Calculated properties

We ran evGW0@r2SCAN on carbon ditelluride (CTe2) in Pbcn, #60 (under 0.5 GPa pressure) and found that its calculated smallest direct gap is 1.997 eV. When Cd3PdGa3Sn2 in P-62m, #189 is calculated with PBEsol, the ρ is 7.899 g/cm3, the mean distance to the closest neighbouring atom is 2.739 Å, the lattice parameter along the a axis is 7.553 Å, the unit cell dimension c is 3.788 Å and the average first-shell bond length around the Cd site is 2.771 Å. We ran r²SCAN on Ca2Ir4InSi3 in P-4m2 and found that its ΔHf is -0.81 eV atom⁻¹. We ran HSE06 on ZrGa12 in Fm-3m, #225 and found that its electronic DOS in a window of about ±0.4 eV centered on the Fermi energy is 0.348 states/eV per atom, its isotropic shear modulus μ (Hill approximation) is 13.86 GPa, its Young's modulus E in the Hill approximation is 38.54 GPa, its stiffness matrix element C11 is 60.25 GPa, its stiffness matrix element C12 is 57.65 GPa and its stiffness matrix element C44 is 40.15 GPa. When MgLu2O4 in Cmce, #64 is calculated with mBJ, the electron effective mass is 0.45 m_e. When LiZr2Mo in P4/mmm, #123 is calculated with revTPSS (remark: doubtful: it relaxed to a cell whose proportions differ from the given one's by over 8%), the ΔHf is 0.12 eV atom⁻¹. When PdNi2 in P-3m1, #164 (-0.75% biaxial strain parallel to (0001)) is calculated with PET-OMat-S (machine-learned potential), the average volume per atom is 12.4 Å^3/atom. We ran r²SCAN on RhCo in R-3m, #166 and found that its electronic DOS in a window of about ±0.2 eV centered on the Fermi energy is 1.028 states/eV per atom, its Fermi-surface average of vF is 4.210 10⁵ m/s, its spin polarisation near the Fermi level is -62.70 % and its max. atomic spin moment ms is 2.112 Bohr magnetons. We ran r2SCAN+D3(BJ) on C5H4N2S2 in P21/m, #11 and found that its electron effective mass is 1.40 m_e. We ran SevenNet-0 (machine-learned potential) on BAl3N3Sb in P3m1, #156 (remark: doubtful: it includes the strain energy of another functional's geometry) and found that its ΔHf is -0.62 eV atom⁻¹. When lithium zinc silicate (Li2ZnSiO4) in C2/m, #12 is calculated with rigid-ion Morse (force field), the bulk modulus B is 154 GPa. When LaAuO2 in Pnnm (+1.5% biaxial strain in the (010) plane, other dimensions held) is calculated with HSE06+BSE, the 589 nm refractive index with excitonic contributions included is 2.494. When USn3 in P4/mmm, #123 is calculated with HSE06, the net magnetic moment μ is 0.00 Bohr magnetons per atom. When MgCd6Te7 in R3m (on the lattice of MgZn6Te7) is calculated with r²SCAN, the mean distance to the closest neighbouring atom is 2.664 Å and the average Cd-site bond length (4 nearest neighbors) is 2.677 Å. When HfSb in R3m, #160 is calculated with r²SCAN, the electronic DOS in a window of about ±0.2 eV centered on the Fermi energy is 0.302 states/eV per atom, the Fermi-surface average of vF is 2.958 10⁵ m/s and the energy per atom referenced to the P63/mmc structure is 59.58 meV per atom. We ran PBEsol on Cs2SnBrCl3I2 in Aem2, #39 and found that its average volume per atom is 36.6 Å^3/atom. We ran PET-OMAD-S (machine-learned potential) on Pb2SnS2Te in P-3m1, #164 and found that its stiffness matrix element C44 is 45.79 GPa, its Poisson's ratio (Voigt–Reuss–Hill average) is 0.282, its polycrystalline longitudinal sound velocity is 3.428 km s⁻¹, its isotropic aggregate VS is 1.890 km s⁻¹ and its Debye temperature derived from elastic moduli is 208.1 K. When Ta2Co3NiSi6 in R3m, #160 is calculated with r²SCAN, the ρ is 7.676 g/cm3, the mean distance to the closest neighbouring atom is 2.314 Å, the lattice parameter along the a axis is 3.831 Å, the unit cell dimension c is 39.11 Å and the average Ta-site bond length (10 nearest neighbors) is 2.740 Å. We ran r2SCAN+D3(BJ) on HgTeSe2 in C2/m, #12 (remark: doubtful) and found that its electron effective mass is 0.24 m_e. When Ba2SrHgO4 in P2/m, #10 is calculated with M06, the calculated band-gap energy is 3.40 eV. When CaMg2Hf9C3 in P-3m1, #164 is calculated with MACE-MPA-0 (machine-learned potential), the minimum optical phonon frequency ω_min at the Γ point (imaginary modes negative) is 51.25 cm^-1. When FeNiAu2 in P4mm, #99 is calculated with optPBE-vdW, the electronic DOS in a window of about ±0.2 eV centered on the Fermi energy is 0.815 states/eV per atom, the Fermi-surface average of vF is 2.998 10⁵ m/s, the spin polarisation near the Fermi level is -62.29 %, the max. atomic spin moment ms is 2.885 Bohr magnetons, the magnetocrystalline anisotropy energy (positive for an easy axis) is -0.098 meV per atom and the magnetocrystalline anisotropy energy per unit volume (positive values favor an easy axis) is -1.047 MJ/m³. We ran r²SCAN on W2MoGa2 in P4/mbm and found that its average volume per atom is 15.1 Å^3/atom. When Ag5Cu3 in P2/m is calculated with AM05 (remark: doubtful: it includes the strain energy of another functional's geometry), the ΔHf is 0.07 eV atom⁻¹.